Relaxed structures from a DFT study of an N vacancy near the interface of Al2O3 on Al0.25Ga0.75N(0001)

They can include metastable forms and reference structures, such as a clean host or a free molecule. Learned potentials proposed many of the starting structures, and made any amorphous part.

A periodic cell (Al71Ga56H4N74O79, charge -3), relaxed in r2SCAN:
284
Lattice="11.4785 0 0 -0.4415 11.47 0 -0.3357 -0.4538 23.5157" pbc="T T T"
N 3.512 0.907 -0.001
N 8.734 2.417 0.145
N 2.562 3.99 0.111
N 11.07 4.749 0.116
N 0.786 10.091 0.061
N 0.365 1.671 0.205
N 4.533 6.329 0.183
N 6.884 8.531 0.221
N 6.538 0.164 0.31
N 1.679 7.114 0.299
N 3.933 9.352 0.261
N 9.996 7.783 0.366
N 9.094 10.903 0.35
Al 5.214 1.511 0.701
Ga 2.186 2.187 0.723
Ga 7.425 4.21 0.742
Ga 10.467 3.011 0.751
Ga 4.357 4.484 0.755
Ga 1.274 5.258 0.82
Ga 9.52 5.815 0.834
Ga 2.555 10.653 0.76
Ga 10.941 11.341 0.814
Al 8.28 0.76 0.876
Ga 6.431 6.598 0.856
Al 3.418 7.614 0.862
Ga 0.295 8.351 0.876
Ga 8.631 9.046 0.929
Al 5.663 9.828 0.873
N 5.179 1.438 2.653
N 2.156 2.189 2.698
N 10.524 2.993 2.709
N 7.409 3.798 2.728
N 4.317 4.52 2.722
N 3.375 7.596 2.75
N 2.548 10.702 2.719
N 8.235 0.72 2.757
N 1.252 5.326 2.771
N 9.63 6.048 2.833
N 6.486 6.863 2.837
N 0.383 8.336 2.812
N 8.711 9.114 2.841
N 5.65 9.932 2.754
N 10.942 11.392 2.755
Al 6.5 0.223 3.333
Al 3.454 0.964 3.328
Ga 8.733 2.523 3.338
Ga 5.655 3.241 3.31
Ga 2.558 3.996 3.346
Ga 0.365 1.721 3.353
Ga 10.956 4.769 3.396
Ga 7.832 5.568 3.408
Ga 4.728 6.314 3.383
Al 1.67 7.07 3.39
Ga 10.062 7.831 3.406
Ga 6.934 8.624 3.44
Ga 3.863 9.395 3.357
Ga 0.805 10.143 3.402
Ga 9.153 10.919 3.392
N 6.521 0.206 5.238
N 3.413 0.917 5.249
N 0.316 1.742 5.316
N 8.787 2.502 5.312
N 5.649 3.24 5.281
N 2.551 3.994 5.301
N 4.782 6.337 5.343
N 1.661 7.059 5.287
N 3.84 9.411 5.31
N 10.936 4.722 5.361
N 7.811 5.58 5.362
N 10.033 7.873 5.364
N 6.987 8.6 5.395
N 0.83 10.152 5.351
N 9.17 10.863 5.351
Ga 8.287 0.71 5.923
Ga 5.181 1.458 5.902
Ga 2.102 2.211 5.942
Al 10.506 2.976 5.948
Ga 7.42 3.757 5.921
Ga 4.322 4.524 5.901
Ga 9.616 6.051 5.933
Al 6.523 6.838 5.924
Ga 3.422 7.606 5.933
Ga 0.347 8.353 5.95
Al 8.733 9.116 5.949
Ga 5.63 9.902 5.929
Al 2.554 10.656 5.927
Ga 11.387 -0.059 5.963
Ga 1.229 5.272 5.958
N 4.274 4.51 7.847
N 6.531 6.83 7.816
N 8.755 9.121 7.846
N 2.573 10.623 7.829
N -0.055 -0.033 7.927
N 8.287 0.725 7.891
N 5.165 1.464 7.86
N 2.062 2.243 7.928
N 10.499 2.915 7.861
N 7.444 3.716 7.883
N 1.263 5.24 7.937
N 9.628 6.029 7.881
N 3.435 7.647 7.889
N 0.353 8.335 7.902
N 5.583 9.899 7.882
Ga 5.635 3.252 8.446
Ga 4.757 6.316 8.423
Ga 6.964 8.639 8.448
Ga 6.508 0.212 8.509
Ga 3.4 0.936 8.511
Al 0.334 1.707 8.54
Al 8.754 2.465 8.461
Al 2.578 3.982 8.484
Ga 10.918 4.73 8.508
Ga 7.846 5.543 8.469
Ga 1.681 7.067 8.519
Ga 10.063 7.811 8.517
Al 3.858 9.398 8.482
Ga 0.812 10.114 8.543
Ga 9.198 10.906 8.508
N 8.784 2.479 10.349
N 4.771 6.287 10.35
N 5.61 3.277 10.391
N 2.669 3.983 10.398
N 7.82 5.547 10.427
N 6.939 8.709 10.391
N 3.864 9.428 10.386
N 6.475 0.213 10.482
N 3.377 0.892 10.489
N 0.306 1.693 10.491
N 10.885 4.698 10.488
N 1.698 7.035 10.502
N 10.066 7.772 10.471
N 0.86 10.058 10.517
N 9.22 10.894 10.463
Ga 7.413 3.728 10.916
Ga 1.243 5.2 10.887
Ga 5.129 1.516 11.029
Al 10.466 2.936 11.038
Al 4.389 4.569 10.989
Ga 6.51 6.874 10.954
Ga 3.496 7.606 10.98
Ga 8.752 9.116 11.002
Al 5.603 9.919 10.996
Ga 8.292 0.7 11.06
Ga 2.088 2.231 11.053
Al 2.558 10.608 11.12
Ga -0.051 -0.173 11.192
Ga 9.553 6.013 11.176
Ga 0.347 8.266 11.156
H 8.331 0.757 12.596
O 1.187 4.969 12.726
O 6.594 7.33 12.734
O 5.356 9.9 12.745
O 7.335 3.358 12.755
O 4.748 4.757 12.761
O 3.88 7.482 12.792
O 9.056 8.962 12.838
O 4.742 2.002 12.865
O 10.417 2.952 12.873
O 2.6 10.788 12.928
O 1.872 2.397 12.99
O 8.992 6.103 13.024
O -0.245 10.703 13.008
O 0.232 7.871 13.079
Al 8.154 7.637 13.55
Al 5.689 3.37 13.616
Al 8.767 2.815 13.72
Al 0.532 3.535 13.655
Al 5.327 8.28 13.697
Al 3.991 6.028 13.8
Al 0.842 6.357 13.772
Al 4.18 10.718 13.835
Al 10.572 9.174 13.945
Al 3.317 2.141 13.981
Al 1.143 11.15 14.187
O 8.681 1.262 14.638
O -0.357 5.331 14.588
O 2.409 6.165 14.655
O 5.534 0.38 14.841
O 4.124 3.515 14.837
Al 9.341 5.686 14.784
O 6.967 8.545 14.762
O 5.102 6.759 14.931
O 4.251 9.291 14.875
O 3.085 0.696 15.03
O 0.432 0.805 15.036
O 9.012 3.934 15.02
O 9.612 7.596 14.989
O 6.668 2.876 15.081
O 0.772 9.663 15.145
O 9.479 10.178 15.13
Al 10.17 0.431 15.242
O 0.885 3.339 15.393
Al 7.035 1.067 15.451
O 7.525 5.833 15.54
Al 8.005 9.528 15.847
Al 6.514 7.219 16.014
Al 7.494 4.106 16.14
Al -0.083 4.715 16.306
Al 4.495 0.746 16.377
Al 2.358 6.351 16.419
O 7.252 10.983 16.415
Al 0.559 1.9 16.543
Al 4.306 3.839 16.563
Al 4.038 9.018 16.564
O 2.519 8.094 16.741
O 10.312 1.245 16.772
O 9.767 5.683 16.764
Al 1.002 9.123 16.786
O 0.747 6.121 16.881
Al 9.666 7.475 16.886
O 7.997 8.152 16.977
O 6.147 1.316 17.062
O 3.813 2.258 17.176
O 5.906 4.387 17.16
O 5.325 7.943 17.23
O 3.265 5.109 17.276
O 10.817 8.78 17.301
O 3.957 10.644 17.307
O -0.21 3.379 17.521
O 8.502 3.67 17.614
Al 7.159 0.253 17.948
Al 9.615 2.35 17.936
O 1.474 1.273 17.969
Al 9.13 5.231 18.442
O 1.571 9.795 18.379
O 8.49 1.081 18.639
O 9.723 7.103 18.824
Al 3.335 2.249 18.894
Al 5.856 4.543 18.94
Al 5.076 7.575 18.956
Al 10.266 9.189 18.982
Al 1.513 -0.092 19.105
O 5.904 10.662 19.106
O 2.11 3.581 19.164
Al 2.926 5.21 19.24
O 8.665 9.991 19.196
Al 4.08 10.55 19.228
O -0.646 10.902 19.205
Al 0.279 3.36 19.314
O 4.658 5.905 19.253
O 3.741 8.711 19.253
O 10.653 4.847 19.403
O 7.514 5.151 19.382
O 1.688 6.548 19.361
O 3.406 0.511 19.451
O 10.549 2.057 19.477
O 4.822 3.217 19.538
Al 1.941 8.352 19.537
Al 9.835 0.379 19.582
Al -0.193 6.557 19.682
Al 7.11 9.553 19.75
O 6.52 7.951 19.814
O 0.111 8.404 19.948
O 1.585 -0.36 21.013
O 6.743 2.029 21.134
O 3.091 5.002 21.134
O 0.555 3.556 21.174
Al 7.626 5.048 21.158
O 3.973 10.514 21.18
O 9.26 0.493 21.289
O 3.385 2.198 21.349
O 2.04 8.577 21.346
O 8.918 3.815 21.438
O 5.88 4.737 21.45
O 10.783 6.255 21.431
Al 5.272 2.873 21.484
O 7.235 9.609 21.516
Al 3.179 0.374 21.559
O 4.804 7.555 21.573
O 9.99 9.14 21.623
Al 0.458 9.503 21.646
O 7.987 6.733 21.652
Al 8.313 2.039 21.816
Al 2.243 3.552 21.761
Al 10.61 4.452 21.785
Al 6.602 7.934 21.826
Al 4.464 5.815 21.892
Al 3.658 8.915 21.925
Al 9.607 7.398 22.073
Al 8.734 10.364 22.057
H 0.015 1.196 22.699
H 6.233 -0.319 22.801
H 1.331 6.676 22.794
N 5.278 2.768 23.485

A periodic cell (Al71Ga56H4N74O79, charge -2, net moment 1 μB), relaxed in r2SCAN:
284
Lattice="11.4785 0 0 -0.4415 11.47 0 -0.3357 -0.4538 23.5157" pbc="T T T"
N 3.508 0.905 0.008
N 2.56 3.99 0.117
N 11.067 4.75 0.12
N 0.786 10.093 0.069
N 0.36 1.671 0.213
N 8.724 2.431 0.153
N 4.534 6.327 0.188
N 6.886 8.522 0.228
N 6.538 0.161 0.317
N 1.677 7.113 0.305
N 3.932 9.35 0.265
N 9.997 7.788 0.372
N 9.091 10.907 0.356
Al 5.212 1.508 0.705
Ga 2.183 2.187 0.726
Ga 7.41 4.2 0.748
Ga 10.464 3.015 0.756
Ga 4.356 4.481 0.757
Ga 1.272 5.258 0.823
Ga 9.52 5.819 0.836
Ga 2.556 10.651 0.763
Ga 10.938 11.34 0.818
Al 8.277 0.764 0.88
Ga 6.427 6.59 0.859
Al 3.418 7.613 0.864
Ga 0.295 8.353 0.879
Ga 8.63 9.047 0.931
Al 5.663 9.824 0.875
N 5.178 1.436 2.659
N 2.154 2.189 2.703
N 10.522 2.993 2.716
N 7.409 3.795 2.735
N 4.316 4.518 2.728
N 2.548 10.7 2.725
N 8.236 0.72 2.763
N 1.252 5.325 2.777
N 9.632 6.047 2.84
N 6.489 6.859 2.839
N 3.376 7.594 2.755
N 0.384 8.336 2.817
N 8.711 9.114 2.846
N 5.65 9.929 2.759
N 10.942 11.391 2.761
Al 6.5 0.221 3.335
Al 3.452 0.963 3.33
Ga 8.732 2.521 3.343
Ga 5.654 3.239 3.312
Ga 2.557 3.995 3.348
Ga 0.364 1.72 3.355
Ga 10.956 4.769 3.399
Ga 7.835 5.566 3.408
Ga 4.729 6.312 3.383
Al 1.669 7.069 3.392
Ga 10.063 7.831 3.408
Ga 6.935 8.622 3.44
Ga 3.863 9.393 3.358
Ga 0.805 10.142 3.404
Ga 9.152 10.918 3.393
N 6.52 0.205 5.242
N 3.412 0.917 5.253
N 0.316 1.74 5.319
N 8.787 2.501 5.319
N 5.648 3.239 5.285
N 2.549 3.993 5.305
N 4.782 6.336 5.344
N 1.66 7.058 5.291
N 3.839 9.411 5.312
N 10.936 4.721 5.366
N 7.812 5.578 5.364
N 10.034 7.872 5.367
N 6.987 8.6 5.396
N 0.829 10.151 5.354
N 9.17 10.863 5.354
Ga 8.286 0.708 5.923
Ga 5.18 1.457 5.902
Ga 2.101 2.21 5.943
Ga 7.419 3.757 5.92
Ga 4.322 4.524 5.9
Ga 9.615 6.05 5.931
Al 6.523 6.837 5.923
Ga 3.422 7.605 5.931
Ga 0.346 8.352 5.949
Al 8.733 9.115 5.948
Ga 5.63 9.9 5.927
Al 2.553 10.656 5.928
Ga 11.387 -0.061 5.962
Al 10.507 2.975 5.951
Ga 1.228 5.271 5.959
N 4.274 4.509 7.846
N 6.532 6.829 7.816
N 8.755 9.119 7.847
N 2.572 10.623 7.831
N -0.055 -0.035 7.927
N 8.287 0.724 7.891
N 5.165 1.462 7.86
N 2.062 2.242 7.928
N 10.501 2.916 7.865
N 7.443 3.715 7.882
N 1.262 5.24 7.939
N 9.627 6.029 7.88
N 3.434 7.644 7.887
N 0.353 8.334 7.901
N 5.584 9.898 7.88
Ga 5.634 3.251 8.443
Ga 4.758 6.315 8.42
Ga 6.963 8.638 8.447
Ga 6.508 0.211 8.507
Ga 3.4 0.936 8.51
Al 0.335 1.704 8.54
Al 8.753 2.464 8.462
Al 2.578 3.981 8.482
Ga 10.916 4.731 8.507
Ga 7.845 5.541 8.466
Ga 1.682 7.067 8.516
Ga 10.062 7.811 8.514
Al 3.858 9.397 8.48
Ga 0.812 10.113 8.541
Ga 9.198 10.905 8.507
N 8.784 2.478 10.348
N 4.771 6.286 10.345
N 5.609 3.277 10.386
N 2.665 3.983 10.395
N 7.818 5.546 10.423
N 6.94 8.708 10.388
N 3.862 9.427 10.381
N 6.473 0.213 10.477
N 3.375 0.893 10.485
N 0.308 1.69 10.492
N 10.884 4.7 10.486
N 1.699 7.036 10.496
N 10.066 7.771 10.466
N 0.858 10.056 10.512
N 9.219 10.894 10.46
Ga 7.412 3.726 10.913
Ga 1.244 5.202 10.884
Ga 5.129 1.516 11.025
Al 10.466 2.935 11.038
Al 4.388 4.568 10.986
Ga 6.509 6.873 10.954
Ga 3.498 7.607 10.977
Ga 8.752 9.116 11.002
Al 5.602 9.918 10.995
Ga 8.289 0.699 11.061
Ga 2.089 2.232 11.055
Al 2.558 10.607 11.116
Ga -0.053 -0.175 11.19
Ga 9.55 6.014 11.171
Ga 0.346 8.265 11.15
H 8.329 0.742 12.597
O 7.336 3.356 12.748
O 1.192 4.975 12.719
O 6.598 7.332 12.731
O 5.351 9.904 12.742
O 4.748 4.757 12.755
O 3.882 7.483 12.786
O 9.062 8.96 12.832
O 4.74 2 12.855
O 10.418 2.956 12.869
O 2.598 10.783 12.919
O 1.873 2.402 12.985
O 9.002 6.104 13.013
O -0.244 10.706 12.999
O 0.237 7.868 13.064
Al 8.158 7.636 13.55
Al 5.69 3.368 13.614
Al 8.767 2.816 13.72
Al 0.529 3.548 13.657
Al 5.33 8.284 13.697
Al 3.997 6.031 13.796
Al 0.847 6.359 13.772
Al 4.176 10.723 13.837
Al 10.575 9.173 13.946
Al 3.317 2.14 13.977
Al 1.144 11.145 14.185
O 8.687 1.261 14.633
O -0.351 5.321 14.576
O 2.415 6.167 14.65
O 5.541 0.383 14.837
O 4.128 3.513 14.829
Al 9.347 5.685 14.78
O 6.971 8.548 14.757
O 5.106 6.763 14.925
O 4.252 9.293 14.873
O 3.094 0.684 15.015
O 0.44 0.799 15.04
O 9.015 3.935 15.015
O 9.621 7.594 14.98
O 6.675 2.877 15.074
O 0.767 9.651 15.135
O 9.481 10.178 15.124
Al 10.174 0.431 15.245
Al 7.042 1.067 15.45
O 0.89 3.338 15.392
O 7.529 5.836 15.527
Al 8.007 9.531 15.846
Al 6.518 7.221 16.011
Al 7.497 4.109 16.136
Al -0.079 4.717 16.306
Al 4.505 0.745 16.374
Al 2.363 6.354 16.415
O 7.258 10.986 16.416
Al 0.563 1.903 16.545
Al 4.307 3.84 16.557
Al 4.042 9.021 16.564
O 2.524 8.098 16.737
O 10.317 1.25 16.772
O 9.77 5.682 16.758
Al 1.003 9.119 16.782
O 0.745 6.136 16.859
Al 9.671 7.474 16.884
O 8.002 8.15 16.97
O 6.153 1.319 17.059
O 3.813 2.256 17.161
O 5.906 4.391 17.151
O 5.328 7.944 17.228
O 3.262 5.107 17.271
O 10.816 8.784 17.298
O 3.959 10.647 17.307
O -0.204 3.384 17.522
O 8.504 3.671 17.61
Al 7.161 0.255 17.949
Al 9.616 2.352 17.936
O 1.486 1.28 17.974
Al 9.13 5.233 18.439
O 1.568 9.795 18.377
O 8.493 1.083 18.641
O 9.724 7.1 18.818
Al 3.318 2.244 18.873
Al 5.851 4.541 18.933
Al 5.076 7.577 18.954
Al 10.269 9.197 18.978
Al 1.515 -0.092 19.107
O 5.905 10.665 19.108
O 2.107 3.583 19.167
Al 2.925 5.209 19.241
O 8.667 9.992 19.207
Al 4.081 10.552 19.231
O -0.645 10.909 19.204
Al 0.277 3.365 19.319
O 4.656 5.906 19.252
O 3.74 8.713 19.256
O 10.65 4.848 19.408
O 7.51 5.151 19.378
O 1.684 6.549 19.357
O 3.404 0.513 19.456
O 10.55 2.06 19.479
O 4.812 3.217 19.531
Al 1.939 8.353 19.537
Al 9.836 0.383 19.588
Al -0.197 6.56 19.685
O 6.517 7.954 19.819
Al 7.109 9.556 19.755
O 0.106 8.408 19.949
O 1.583 -0.359 21.019
O 6.736 2.027 21.14
O 3.088 5.005 21.138
O 0.554 3.556 21.18
Al 7.622 5.05 21.152
O 3.972 10.515 21.186
O 9.261 0.498 21.298
O 2.036 8.576 21.349
O 3.389 2.199 21.366
O 8.912 3.817 21.444
O 10.782 6.257 21.436
Al 5.264 2.871 21.48
O 5.877 4.736 21.455
O 7.233 9.609 21.523
Al 3.178 0.376 21.561
O 4.803 7.555 21.58
O 9.993 9.143 21.635
Al 0.456 9.504 21.649
O 7.986 6.733 21.655
Al 8.308 2.043 21.819
Al 2.243 3.553 21.764
Al 10.607 4.453 21.787
Al 6.601 7.933 21.827
Al 4.463 5.815 21.893
Al 3.655 8.915 21.926
Al 9.605 7.4 22.077
Al 8.733 10.366 22.06
H 0.01 1.198 22.707
H 6.233 -0.322 22.808
H 1.329 6.676 22.8
N 5.277 2.765 23.493

A periodic cell (Al71Ga56H4N74O79, charge -2, net moment 1 μB), relaxed in r2SCAN:
284
Lattice="11.4785 0 0 -0.4415 11.47 0 -0.3357 -0.4538 23.5157" pbc="T T T"
N 3.454 0.884 0.004
N 2.482 4.019 0.12
N 0.808 10.142 0.058
N 0.307 1.731 0.214
N 8.651 2.474 0.169
N 10.87 4.87 0.189
N 4.724 6.282 0.216
N 6.933 8.551 0.192
N 6.523 0.147 0.322
N 1.749 7.098 0.298
N 10.123 7.97 0.331
N 3.948 9.328 0.263
N 9.092 10.966 0.339
Al 5.141 1.432 0.71
Ga 2.153 2.196 0.722
Ga 7.172 3.878 0.693
Ga 4.314 4.471 0.747
Ga 10.408 3.065 0.789
Ga 1.184 5.282 0.831
Ga 6.876 6.471 0.83
Ga 2.567 10.63 0.766
Ga 10.94 11.37 0.812
Al 8.254 0.766 0.889
Ga 9.439 6.188 0.905
Al 3.527 7.555 0.857
Ga 0.402 8.404 0.869
Ga 8.66 9.099 0.907
Al 5.684 9.79 0.865
N 5.171 1.387 2.663
N 2.152 2.167 2.7
N 10.512 2.978 2.734
N 4.322 4.471 2.717
N 3.416 7.552 2.744
N 2.563 10.669 2.726
N 8.238 0.686 2.767
N 7.406 3.71 2.753
N 1.255 5.307 2.777
N 6.557 6.765 2.78
N 0.421 8.321 2.813
N 8.738 9.094 2.828
N 5.673 9.878 2.752
N 10.95 11.377 2.757
N 9.666 6.032 2.88
Al 6.503 0.176 3.337
Al 3.447 0.933 3.335
Ga 5.646 3.187 3.333
Ga 2.561 3.974 3.342
Ga 4.782 6.266 3.334
Ga 3.881 9.357 3.349
Ga 0.364 1.704 3.359
Ga 8.732 2.473 3.38
Ga 10.973 4.75 3.415
Ga 7.87 5.486 3.412
Al 1.701 7.048 3.386
Ga 10.095 7.828 3.42
Ga 6.968 8.552 3.399
Ga 0.818 10.127 3.406
Ga 9.161 10.894 3.394
N 6.527 0.172 5.242
N 3.414 0.892 5.255
N 0.322 1.718 5.322
N 8.799 2.465 5.343
N 5.649 3.205 5.298
N 2.557 3.971 5.301
N 4.808 6.306 5.313
N 1.678 7.034 5.286
N 3.849 9.383 5.304
N 10.949 4.693 5.379
N 7.829 5.535 5.366
N 10.052 7.852 5.371
N 7.002 8.556 5.365
N 0.837 10.131 5.354
N 9.179 10.836 5.353
Ga 8.291 0.674 5.934
Ga 5.184 1.422 5.908
Ga 2.108 2.189 5.946
Ga 7.425 3.721 5.931
Ga 4.33 4.503 5.895
Ga 9.629 6.025 5.933
Al 6.54 6.8 5.915
Ga 3.446 7.573 5.916
Al 8.741 9.086 5.942
Ga 5.645 9.86 5.913
Al 2.564 10.629 5.927
Ga -0.083 -0.084 5.966
Al 10.517 2.95 5.965
Ga 1.241 5.25 5.962
Ga 0.366 8.329 5.952
N 4.28 4.491 7.842
N 6.541 6.805 7.809
N 8.76 9.098 7.841
N 2.579 10.601 7.829
N -0.049 -0.054 7.929
N 8.292 0.7 7.897
N 5.17 1.439 7.863
N 2.068 2.223 7.931
N 10.507 2.895 7.875
N 7.449 3.691 7.891
N 1.269 5.221 7.941
N 9.635 6.009 7.882
N 3.446 7.621 7.876
N 0.363 8.314 7.902
N 5.593 9.871 7.869
Ga 5.637 3.23 8.443
Ga 4.767 6.295 8.418
Ga 6.97 8.614 8.445
Ga 6.512 0.185 8.507
Ga 3.405 0.915 8.512
Al 0.341 1.685 8.546
Al 8.759 2.441 8.469
Al 2.585 3.963 8.485
Ga 10.923 4.713 8.512
Ga 7.853 5.521 8.468
Ga 1.693 7.048 8.514
Ga 10.069 7.791 8.513
Al 3.867 9.374 8.473
Ga 0.819 10.094 8.543
Ga 9.204 10.882 8.508
N 4.775 6.274 10.343
N 8.787 2.459 10.356
N 5.611 3.264 10.387
N 2.669 3.97 10.398
N 7.822 5.533 10.425
N 6.943 8.693 10.385
N 3.866 9.412 10.376
N 6.474 0.197 10.476
N 3.377 0.879 10.487
N 0.311 1.677 10.497
N 10.888 4.687 10.491
N 1.703 7.023 10.495
N 10.07 7.758 10.466
N 0.861 10.043 10.514
N 9.223 10.88 10.458
Ga 7.415 3.711 10.912
Ga 1.247 5.191 10.889
Ga 5.132 1.503 11.026
Al 10.469 2.923 11.043
Al 4.392 4.558 10.987
Ga 6.512 6.859 10.957
Ga 3.501 7.593 10.976
Ga 8.755 9.103 10.998
Al 5.604 9.903 10.994
Ga 8.291 0.679 11.067
Ga 2.091 2.22 11.059
Al 2.561 10.594 11.117
Ga -0.05 -0.186 11.19
Ga 9.553 6.003 11.176
Ga 0.349 8.253 11.15
H 8.321 0.706 12.604
O 7.337 3.351 12.749
O 1.192 4.976 12.727
O 6.593 7.33 12.732
O 5.347 9.897 12.739
O 4.751 4.758 12.755
O 3.876 7.475 12.787
O 9.061 8.964 12.829
O 4.737 2.004 12.854
O 10.418 2.957 12.876
O 2.597 10.782 12.92
O 1.868 2.4 12.99
O 8.995 6.109 13.018
O -0.245 10.717 13.005
O 0.236 7.873 13.066
Al 8.153 7.644 13.549
Al 5.688 3.372 13.61
Al 8.767 2.83 13.728
Al 0.529 3.548 13.662
Al 5.321 8.281 13.696
Al 3.991 6.026 13.802
Al 0.845 6.365 13.776
Al 4.175 10.722 13.834
Al 10.571 9.182 13.946
Al 3.316 2.144 13.977
Al 1.142 11.154 14.189
O 8.686 1.277 14.64
O -0.358 5.337 14.584
O 2.41 6.169 14.659
O 5.536 0.388 14.831
O 4.119 3.523 14.828
Al 9.339 5.699 14.787
O 6.961 8.558 14.754
O 5.099 6.767 14.928
O 4.245 9.295 14.872
O 3.089 0.69 15.014
O 9.006 3.95 15.022
O 9.61 7.61 14.981
O 0.44 0.807 15.058
O 6.666 2.889 15.074
O 0.762 9.658 15.134
O 9.472 10.193 15.122
Al 10.172 0.444 15.255
Al 7.034 1.079 15.445
O 0.879 3.352 15.401
O 7.518 5.849 15.538
Al 7.995 9.548 15.838
Al 6.508 7.236 16.014
Al 7.478 4.123 16.139
Al -0.091 4.737 16.312
Al 4.495 0.753 16.369
Al 2.353 6.36 16.425
O 7.25 11.005 16.414
Al 0.556 1.926 16.556
Al 4.292 3.846 16.559
Al 4.032 9.03 16.564
O 2.515 8.105 16.744
O 10.315 1.267 16.784
O 9.759 5.707 16.759
Al 0.993 9.126 16.782
O 0.733 6.155 16.87
Al 9.657 7.5 16.884
O 7.987 8.172 16.969
O 6.137 1.334 17.051
O 3.79 2.263 17.151
O 5.887 4.393 17.16
O 5.316 7.954 17.231
O 3.238 5.101 17.283
O 10.803 8.808 17.295
O 3.947 10.657 17.303
O -0.218 3.408 17.533
O 8.489 3.696 17.61
Al 7.149 0.278 17.944
Al 9.604 2.382 17.933
O 1.497 1.323 17.999
Al 9.101 5.265 18.431
O 1.556 9.812 18.372
O 8.473 1.117 18.636
Al 3.228 2.24 18.842
O 9.703 7.135 18.817
Al 5.816 4.548 18.943
Al 5.062 7.591 18.959
Al 10.256 9.229 18.975
Al 1.504 -0.08 19.108
O 5.89 10.69 19.101
O 2.056 3.61 19.21
O 4.633 5.923 19.25
O 8.653 10.032 19.188
Al 4.068 10.569 19.229
O -0.661 10.946 19.185
Al 0.228 3.414 19.347
Al 2.909 5.222 19.262
O 3.728 8.73 19.258
O 10.609 4.884 19.403
O 7.482 5.177 19.364
O 1.669 6.563 19.366
O 3.388 0.519 19.454
O 10.525 2.093 19.488
O 4.749 3.226 19.526
Al 1.927 8.368 19.537
Al 9.816 0.415 19.581
Al -0.215 6.585 19.677
Al 7.099 9.582 19.736
O 6.506 7.981 19.814
O 0.096 8.429 19.94
O 1.558 -0.339 21.006
O 6.691 2.04 21.14
Al 7.589 5.091 21.135
O 0.482 3.619 21.227
O 3.077 5.028 21.168
O 3.955 10.53 21.191
O 9.234 0.555 21.296
O 2.026 8.598 21.348
O 3.307 2.208 21.356
Al 5.19 2.857 21.438
O 5.855 4.731 21.414
O 10.769 6.295 21.432
O 8.859 3.864 21.481
O 7.23 9.652 21.5
Al 3.147 0.383 21.561
O 8 6.772 21.628
O 4.801 7.561 21.573
O 9.99 9.22 21.591
Al 0.452 9.535 21.645
Al 8.263 2.08 21.811
Al 2.191 3.582 21.763
Al 10.54 4.518 21.836
Al 6.602 7.973 21.813
Al 4.481 5.817 21.91
Al 3.651 8.921 21.923
Al 9.618 7.476 22.049
Al 8.719 10.417 22.047
H -0.042 1.254 22.708
H 6.22 -0.335 22.813
H 1.384 6.665 22.793
N 5.115 2.649 23.458
